Simulation summary

crystal & space group & case & functional & remark & isotropic ²⁷Al HFCC [MHz] & ²⁷Al anisotropic hyperfine constant b (A∥ = a + 2b) [MHz] \\
\hline
aluminum nitride & - & strontium replacing aluminum (Sr$_\text{Al}$), charge 0, spin 1/2, about Cs symmetry, nucleus: Al with 4 N at 1.86 to 1.93 Å, 1.93 Å from the atom with the most spin & PBEsol on HSE06 geometries & the isotropic part lacks core polarization & -13.1 & 0.61 \\
α-alumina & R$\bar{3}$c, #167 & zirconium-magnesium pair (Zr$_\text{Al}$–Mg$_\text{Al}$), charge +1, spin 1/2, about C1 symmetry, nucleus: Al with 6 O at 1.81 to 2.01 Å, 1.84 Å from the atom with the most spin & DD-PBE0 on HSE06 geometries & the isotropic part lacks core polarization & -30.4 & 1.03 \\
rutile germanium dioxide & P4$_2$/mnm, #136 & aluminum-aluminum pair (Al$_\text{Ge}$–Al$_\text{Ge}$), charge -1, spin 1/2, about Cs symmetry, nucleus: Al with 6 O at 1.84 to 1.97 Å, part of the defect, 1.97 Å from the atom with the most spin & HSE06 & the isotropic part lacks core polarization & -15.0 & 0.95 \\